{"formula": "sandwich of m-phase HfO2(010) between molybdenum (110) slabs (oxygen content raised by 5.6 atoms per nm²)", "case": "O atom (bonded to 2 Hf at 2.00 to 2.07 Å and 1 Mo at 2.20 Å; 2.8 Å from the defect's centre; 2.0 Å into the monoclinic HfO2(010) from the electrode's outer plane) at Si on Mo's site (0.4 Å into the electrode from the electrode's outer plane) in a stack", "xc": "LAK ΔSCF on r²SCAN geometries", "remark": "atoms' shifts narrowly missed their lab check; one small model of the interface; includes a wider rearrangement of the stack; the shift's zero is unsure by a few tenths of an eV", "O 1s binding energy minus its mean over atoms 3 to 5.5 Å from the metal in monoclinic HfO2(010) without the defect [eV]": -1.06}
{"formula": "amorphous Al2O3 layer on a bixbyite-structured In2O3(001) substrate", "case": "O atom (bonded to 1 H at 0.97 Å and 2 Al at 1.83 to 1.90 Å; bonded to the added H; 1.7 Å into the amorphous Al2O3 from the interface) at W on In's site with added H (charge +4; at the interface) in a stack", "xc": "HSE06 ΔSCF", "remark": "atoms' shifts narrowly missed their lab check; one small model of the interface; includes a wider rearrangement of the stack; includes this model's interface dipole", "core-level O 1s binding-energy shift (relative to the mean line inside the bixbyite In2O3 without the defect) [eV]": 3.89}
{"formula": "subsurface F migration toward the Si-terminated (112) surface of tetragonal-phase MoSi2", "case": "most weakly bound atom of a 9.7 atoms/nm² F adlayer (8 per cell), the rest remaining adsorbed, from its most stable site at a depth of 2.15–4.3 Å to its most stable subsurface site within 2.15 Å of the surface", "xc": "RPBE + harmonic transition-state theory on rescaled rev-vdW-DF2 geometries and vibrations", "remark": "not checked against measurements; a whole plane shifted sideways, so it may depend on the slab's size; a lower route may have been missed", "log10 of the rate coefficient in 1/s at 200 °C": 7.4, "log10 of the rate coefficient in 1/s at 300 °C": 8.3, "log10 of the rate coefficient in 1/s at 400 °C": 9.0}
{"formula": "ZrSi2", "sg": "Cmcm", "case": "substitutional Co on the Zr site, rich limits from the elemental reference phases or the onset of spontaneous vacancy formation, neglecting secondary compound phases", "xc": "RPBE on r²SCAN geometries", "remark": "not checked against measurements", "solution energy of Co under Zr-rich conditions, relative to bulk Co [eV]": 2.54, "solution energy of Co under Si-rich conditions, relative to bulk Co [eV]": 0.87}